Calculated properties

With r²SCAN+U, we obtain for monoclinic FeRhF8 in C2/m, No. 12 a net magnetic moment of 0.30 μB per atom. With r²SCAN+U, we obtain for tetragonal BaYCuFeO5 in P4mm, No. 99 a net magnetic moment of 0.00 μB per atom.